formula  symmetry  system  functional  remark  enthalpy of formation [eV/atom]
tetragonal Au4 Mg3 Mn1  I4/mmm, no. 139  -  PBEsol  -  -0.44
orthorhombic Ca4 Cu5 Ga2 Zn1  Amm2, no. 38  -  PBEsol  -  -0.25
tetragonal Ag1 Cu1 Hg1 S4 Si1  I-4, no. 82  -  SCAN  doubtful: it includes the strain energy of another functional's geometry  -0.46
monoclinic Au3 Cu3 Pt2  Pm, no. 6  Pm-type order, 33% pairs of dissimilar atoms  r²SCAN  -  -0.05
orthorhombic Au1 Co1 Cu4  Pmmm, no. 47  -  PBEsol  -  0.10
tetragonal Ag3 Ba2 Li1 Sn4  P-4m2, no. 115  -  r²SCAN  -  -0.44
tetragonal Mg1 Ni1 O2  P4/mmm, no. 123  -  HSE06  doubtful: it includes the strain energy of another functional's geometry  -2.18
SrSn2Se3  Immm  -  LDA  doubtful: it includes the strain energy of another functional's geometry  -0.95
Bi2In2Se3Te3  R3m  -  rev-vdW-DF2  -  -0.32
YCo2Ge2  I4/mmm  -  vdW-DF-cx  -  -0.67
hexagonal Ir3 Re1  P63/mmc, no. 194  -  optB88-vdW  doubtful: it includes the strain energy of another functional's geometry  -0.10
monoclinic Au5 F8 In1  C2/m, no. 12  -  SOGGA  doubtful: it includes the strain energy of another functional's geometry  -0.89
Cu4AgGa  Cmmm  -  GAM  -  -0.06
monoclinic Cd2 Se3 Te1 Zn2  C2, no. 5  -  r2SCAN+D3(BJ)  doubtful: it includes the strain energy of another functional's geometry  -0.70
tetragonal Hf1 N2 Zn1  I41/amd, no. 141  -  vdW-DF-cx  doubtful: it includes the strain energy of another functional's geometry  -1.31
HfMoCN  R3m  -  r²SCAN  -  -0.92